Calculated properties

Calculations on Cd3PbTe4 [Amm2, #38] with PBEsol yield a ΔEf of -0.27 eV/atom.
With PBEsol, we obtain for SnSb2Te4 [I-4m2, #119] a ΔEf of -0.07 eV/atom. In the lab, SnSb2Te4 (R-3m) shows a formation enthalpy of -140.4 kJ/mol, or -0.2079 eV/atom (298 K, EMF).
Calculations on CdHgSSe [P3m1, #156] with PBEsol yield a ΔEf of -0.37 eV/atom.
Calculations on Mg2ZnPAs [P3m1, #156] with LDA yield a ΔEf of -0.49 eV/atom.
Calculations on La2YTaO7 [Cmmm, #65] with PBE yield a ΔEf of -3.33 eV/atom.
Calculations on Ni2InBi [P4mm, #99] with r2SCAN yield a ΔEf of 0.17 eV/atom.
With vdW-DF, we obtain for SbBr4 [Cmmm, #65] a ΔEf of -0.69 eV/atom.
With r2SCAN, we obtain for ZrHfSiGe [Pmmm] a ΔEf of -0.53 eV/atom.
With optB86b-vdW, we obtain for In2GaPSb2 [P3m1] a ΔEf of -0.08 eV/atom.
With PBEsol, we obtain for Ba2ZrSnO6 [Fm-3m] a ΔEf of -2.91 eV/atom.
Calculations on ordered Cd0.5Zn0.5S [R3m, #160] with PBEsol yield a ΔEf of -0.70 eV/atom.
Calculations on ordered Sn0.5Si0.5O2 [F-43m, #216] with PBE yield a ΔEf of -1.93 eV/atom.
Calculations on Ru5Co [P-3m1, #164] with PBEsol yield a ΔEf of 0.05 eV/atom.
Calculations on SrCaAsI [Pmm2, #25] with r²SCAN+D3(BJ)-ATM (remark: doubtful: it includes the strain energy of another functional's geometry) yield a ΔEf of -1.40 eV/atom.
With PBEsol, we obtain for ordered NiSi0.5Ge0.5 [Pmc21, #26] a ΔEf of -0.46 eV/atom.
With BLYP, we obtain for MgZn2O3 [P3m1, #156] (P3m1 ordering, 33% unlike pairs) a ΔEf of -2.08 eV/atom.
With rev-vdW-DF2, we obtain for WMo3S3Te5 [Pm, #6] a ΔEf of -0.47 eV/atom.
Calculations on m-HfO2 with AM05 (remark: doubtful: it includes the strain energy of another functional's geometry) yield a ΔEf of -3.47 eV/atom. Experiment gives it a formation enthalpy of -1113 kJ/mol (monoclinic, 298 K).
With PET-OMat-S (machine-learned potential), we obtain for Pd2Ge [Pnma] a ΔEf of -0.52 eV/atom.
Calculations on SnTiS2Se2 [P3m1, #156] with optB88-vdW yield a ΔEf of -0.63 eV/atom.
With LDA, we obtain for MgGeSb2 [R3m] a ΔEf of 0.05 eV/atom.
Calculations on Al3As2Sb [I-4m2, #119] with r2SCAN (remark: doubtful: it includes the strain energy of another functional's geometry) yield a ΔEf of -0.47 eV/atom.
Calculations on LiAgB2C2 [P-3m1, #164] with PET-OMat-S (machine-learned potential) yield a ΔEf of -0.02 eV/atom.
Calculations on Fe2Te3O9 [P63/m] with PBE+U yield a ΔEf of -1.55 eV/atom.
Calculations on MgMnVO4 [Cmcm, #63] with PBE+U yield a ΔEf of -2.45 eV/atom.
Calculations on TaSiC2 [P3m1, #156] with r²SCAN+SOC (remark: doubtful: it includes the strain energy of another functional's geometry) yield a ΔEf of -0.15 eV/atom.
With PBEsol, we obtain for KFeCl4 [P21/c, #14] (FM state) a ΔEf of -1.22 eV/atom.
Calculations on HfPtPd2Ge2 [P2/m] with r2SCAN (remark: doubtful: it includes the strain energy of another functional's geometry) yield a ΔEf of -0.47 eV/atom.
With MACE-MPA-0 (machine-learned potential), we obtain for ordered Si1.5Ge0.5C [C2221, #20] a ΔEf of 0.17 eV/atom.
With r2SCAN, we obtain for NbW3Te8 [Pm, #6] (remark: doubtful: it includes the strain energy of another functional's geometry) a ΔEf of -0.20 eV/atom.
With r²SCAN+rVV10, we obtain for TaVCN [P4/mmm, #123] (remark: doubtful: it includes the strain energy of another functional's geometry) a ΔEf of -0.90 eV/atom.
With rev-vdW-DF2, we obtain for WMoSe2Te2 [P3m1] a ΔEf of -0.36 eV/atom.